First-principles data

| compound | case | theory | remark | Hf 4f7/2 BE (vs. E$_{vac}$ of the adsorbate-free surface, one-point calibration to experiment) [eV] |
|---|---|---|---|---|
| hydroxylated monoclinic HfO2(-111), with 2.3 terminal OH and 2.3 bridging OH per nm² | surface Hf atom (bonded to 6 O and H; 1.6 Å below the adsorbate-free surface's top heavy atom; one of 2 alike) beside intact adsorbed Si2H6, coverage 0.76 per nm² | r2SCAN ΔSCF on r2SCAN+rVV10 geometries | its lab check passed, but had no case like this; its calibration, in a metal, may not carry over; less sure for a transition metal in a compound | 21.34 |